Computed values

formula & case & theory & remark & energy change on moving the solute from a substitutional site in bulk Ru to the most stable segregation site [eV] \\
\hline
Mn segregated at the Σ7 (21-30)[0001] symmetric tilt grain boundary in hcp Ru & A = 0.61 nm² per solute & r²SCAN & this method missed its lab check & -0.72 \\